{"compound": "Hg3ZnS4", "space_group": "P-43m", "system": "point defect V_{Zn}^{0}, relative to the pure elements, supercell of 32 atoms", "method": "optB88-vdW", "remark": "doubtful: it includes the strain energy of another functional's geometry", "formation energy [eV]": 3.33}
{"compound": "Sc3Ga", "space_group": "Pm-3m", "system": "point defect O_{i}^{0}, Sc-rich case, periodic cell with 32 atoms", "method": "r2SCAN", "formation energy [eV]": -6.84}
{"compound": "LaYBiTe", "space_group": "R3m", "system": "point defect Bi_{Y}^{0}, relative to the pure elements, supercell of 52 atoms", "method": "PET-OMat-S (machine-learned potential)", "formation energy [eV]": 2.71}
{"compound": "Mg7Al", "space_group": "I4/mmm", "system": "point defect Mg_{i}^{0}, Al-rich case, periodic cell with 40 atoms", "method": "PET-OMat-S (machine-learned potential)", "formation energy [eV]": 1.65}